Computed values

| compound | system | functional | remark | enthalpy at 298 K relative to the separated reactants [kJ/mol] |
|---|---|---|---|---|
| the reactant complex of the gas-phase reaction Hf(N(CH3)2)4 + cyclo[NHSiH2NHSiH2] → Hf(NHSiH2NHSiH2N(CH3)2)(N(CH3)2)3 | singlet; second reactant: a molecular model of a silazane ring of two Si; surface modeled: silicon nitride | PBE0-D3(BJ)//ωB97X-D3(BJ) | not checked against measurements; a structure keeps a stray imaginary mode | -67.3 |
| product complex of the gas-phase reaction Zr(N(CH3)2)4 + SiH3OH → Zr(N(CH3)2)3(OSiH3) + HN(CH3)2 | singlet; second reactant: a molecular model of a lone silanol, in its smallest model; surface modeled: silica | PBE0-D3(BJ)//ωB97X-D3(BJ) | not checked against measurements | -151.0 |
| the product complex of the gas-phase abstraction RuCl2(CO)3 + H → RuCl(CO)3 + HCl | doublet | ωB97M-V//ωB97X-D3(BJ) | not checked against measurements | -186.4 |
| reactant complex of the gas-phase oxygen transfer Ir(acac)(CO) + N2O → IrO(acac)(CO) + N2 | singlet; acac: acetylacetonate | ωB97M-V//ωB97X-D3(BJ) | not checked against measurements; strong spin-orbit coupling is left out | -89.0 |
| encounter complex in the gas-phase silyl-transfer reaction between RhCl(CO)₂ and SiHCl₃ yielding Rh(SiCl₃)(CO)₂ and HCl | singlet spin state | PW6B95-D3(BJ)//ωB97X-D3(BJ) | not checked against measurements | -60.5 |
| the reactant complex of the gas-phase reaction Al(CH3)3 + SiH3NHSiH3 → Al(N(SiH3)2)(CH3)2 + CH4 | singlet; second reactant: a molecular model of an imide bridge; surface modeled: silicon nitride | PBE0-D3(BJ)//ωB97X-D3(BJ) | not checked against measurements | -71.5 |
| reactant adduct of the vapor-phase abstraction step Ti(CH₃)Cl₃ + H → Ti(CH₃)Cl₂ + HCl | doublet state | PW6B95-D3(BJ)//ωB97X-D3(BJ) | not checked against measurements | -1.6 |
| intermediate formed when NbF₅ undergoes gas-phase ligand exchange with AlH(CH₃)₂ to yield NbHF₄ and Al(CH₃)₂F | singlet, with both the reactant and the product bonds | ωB97M-V//ωB97X-D3(BJ) | not checked against measurements | -133.6 |